Compound  Case  Method  Remark  Result
a free-standing (001) film of 5 cation layers cut from α-PbO2-type (Pbcn) TiO2  indexed on a 4.5 × 5.5 × 4.9 Å cell, bare  PBEsol on r²SCAN+rVV10 geometries  not checked against measurements; these methods wrongly put other TiO2 phases below rutile  energy relative to the bulk rutile (P42/mnm) phase 360.0 meV per cation; energy of the crystal that it was cut from relative to the bulk rutile (P42/mnm) phase -23.0 meV per cation
bare Cu(111)  inhibitor layer of octylphosphonic acid (bound by OctPO3H2 → PC8H18O3* + ½ H2), 1.48 nm² cell, 0.7 molecules per nm²  r²SCAN+rVV10  -  mean length of the O-Cu bonds to the surface 2.07 Å; mean Bader charge of a molecule's largest adsorbed fragment -0.74 e; change in the cell's dipole moment from the uninhibited surface (positive if its positive end points outward) 0.50 e Å